Simulation summary

β-Si3N4(0001) with 6.0 Si-H and 6.0 NH per nm², reaction aniline → NHPh* + H* (by N-H scission, opening one of the surface's Si-N bonds), 1.50 nm² cell, gas at 10 Pa by transition-state theory on optB88-vdW//r2SCAN+rVV10 (remark: r2SCAN+rVV10 missed its lab check on sticking probabilities; with estimated vibrations) -> log10 of the rate constant of the reaction from the adsorbed state in s⁻¹ (250 °C) -6.8
aqueous cleavage of the Si-O bond of Si((CH2)3NH2)(OH)2-OSiH3 (a cluster model of a low-k film or a silane's monolayer) by HF, associative pathway, 3 additional explicit waters, etchant concentration 1 mol/L by LC-ωPBE-D3(BJ)/SMD//B3LYP-D4 (remark: this method missed its lab check; the change with temperature is unreliable) -> log10 of the Eyring rate per bond in s⁻¹ (80 °C, 1 mol/L of etchant) 4.1
B–O bond scission of BO* to B* + O* over the Si termination of NbSi2(10-12) by optB88-vdW//rev-vdW-DF2 (remark: the same calculation in rev-vdW-DF2 missed its lab check) -> activation barrier from the adsorbed reactant 0.62 eV
hydrogen-terminated Si(001) 2×1 surface, band of the Si-H stretch of SiH bonded to three Si (2 modes per cell) at the reacting site after the step H* + H* → H2(g) (with one atom from each of two neighbouring top atoms that aren't dimerised (SiH-H and SiH-H); each site atom also has an outer H), cell covering 2.4 square nanometres by r2SCAN+rVV10 (remark: the product may have lower forms) -> harmonic wavenumber of the band's lowest mode 2150 cm-1, harmonic wavenumber of the band's highest mode 2156 cm-1, harmonic wavenumber (as seen by a field normal to the surface) 2156 cm-1, harmonic wavenumber (as seen by a field parallel to the surface) 2150 cm-1
dissociation of adsorbed SiH2SiH2 into 2 adsorbed SiH2 on the Ni/Si-terminated NiSi(111) surface by harmonic transition-state theory on optB88-vdW//rev-vdW-DF2 (remark: the same calculation in rev-vdW-DF2 missed its lab check on barriers) -> log10 of the forward rate constant in s⁻¹ (200 °C) 10.2, log10 of the forward rate constant in s⁻¹ (300 °C) 10.6, log10 of the forward rate constant in s⁻¹ (400 °C) 10.9, log10 of the backward rate constant in s⁻¹ (300 °C, per site at unit coverages) 9.3
gaseous GeH2Cl2, name: dichlorogermane by r2SCAN-D4//ωB97X-D3(BJ) (remark: not checked against measurements) -> adiabatic ionization energy 10.70 eV, adiabatic electron affinity 1.11 eV, anion vertical detachment energy 3.01 eV
adsorbate-free GaN(10-10), reaction AlCl3(g) → AlCl2* + Cl* (dissociative adsorption; AlCl2 goes to the Ga atom and Cl to the N atom) at two bonded surface atoms (bare Ga and bare N), cell cross-section 1.32 nm² parallel to the surface by r2SCAN+rVV10 (remark: not checked against measurements) -> adsorption energy before reaction (negative if bound) -3.42 eV, reaction energy (from the separated reactants to the product) 0.67 eV, reaction energy (from the separated reactants to the product, at the best site found) -3.56 eV
Ir on Zr's site in amorphous Ni50Zr50, mean over sites by RPBE on r2SCAN geometries (remark: the same calculation in r2SCAN missed its lab check; a learned potential made the glass; some hops differ from the host atom's; only 1 site gave a value; sites were chosen for an easy hop of the host's atom) -> activation energy of the vacancy hop relative to Zr's own (barrier difference less binding) 0.85 eV
a free-standing (001) film of 2 cation layers cut from polar orthorhombic (Pca21) HfO2, polar axis c, with 1 × (F⁻ added on the positive face and O replaced by F on the negative face) per 26 Å² cell, faces named by its polarization as cut by one-shot HSE06 on r2SCAN+rVV10 orbitals and geometries (remark: not checked against measurements; the film left that phase as it relaxed, and what it became depends on the search) -> excess energy per surface area (mean of both faces, relative to the crystal and free HF and H2O at 0 K) 0.822 J/m², energy relative to the bulk monoclinic (P21/c) phase and free HF and H2O at 0 K 743.7 meV per cation
amorphous oxide with a metal composition of In:Ga:Zn = 1:1:2, Zn atom (bonded to 4 O; 3.42 Å from the defect) at interstitial H (charge +1; as a hydroxyl; nearest metals Ga at 2.3 Å, Zn at 2.4 Å, Zn at 2.5 Å, Zn at 2.6 Å and In at 3.1 Å) by HSE06 on r2SCAN geometries (remark: such values missed their lab check; a learned potential made the glass) -> quadrupole coupling C_Q of ⁶⁷Zn -26.3 MHz
amorphous oxide with a metal composition of In:Ga:Zn = 5:1:3, Zn atom (bonded to 4 O; 2.55 Å from the defect) at interstitial H (charge +1; as a hydroxyl; nearest metals Zn at 2.3 Å, Zn at 2.6 Å, In at 2.6 Å, In at 2.6 Å and Ga at 2.8 Å) by DFT-r2SCAN (remark: such values missed their lab check; a learned potential made the glass) -> quadrupole coupling C_Q of ⁶⁷Zn -20.5 MHz, field-gradient asymmetry η 0.84
MgO [Fm-3m], vacancy of O next to a vacancy of O, charge +1, spin 1/2, about D2h symmetry, nucleus: O with 6 Mg at 2.09 to 2.12 Å, 3.7 Å from the atom with the most spin, mean of 4 alike by r2SCAN on HSE06 geometries -> quadrupole coupling eQVzz/h of ¹⁷O 0.16 MHz, net spin on the atom (in its Voronoi cell) 0.001 electrons